Computed values

amorphous gallium-zinc oxide (5:1 Ga:Zn), O atom (bonded to 3 Ga; 2.73 Å from the defect) at an O vacancy (charge 0; the missing O was bonded to 3 Ga; nearest metals Ga at 1.5 Å, Ga at 1.6 Å, Ga at 2.1 Å, Ga at 3.6 Å and Ga at 3.7 Å) / HSE06 on r2SCAN geometries (remark: such values missed their lab check; a learned potential made the glass) / NQCC C_Q for ¹⁷O: 5.61 MHz